Simulation summary

ScAl3N4 [P3m1], Hg substituting for Al (site 4 of 6), 1 in 18 by WC (remark: doubtful: it includes the strain energy of another functional's geometry) -> energy of substitution 6.20 eV
orthorhombic copper germanium selenide, Ru_Cu defect, 1 of 10 replaced by DFT-HSE06 -> energy of substitution 2.00 eV
rhombohedral KIrS2 [R3m, #160], Se_S defect (site 1 of 2), 1 of 14 replaced by DFT-r2SCAN -> energy of substitution 0.38 eV
ZrSnS3Se [P3m1], Ta substituting for Zr (site 2 of 2), 1 in 6 by vdW-DF-C09 (remark: doubtful: it includes the strain energy of another functional's geometry) -> energy of substitution 2.09 eV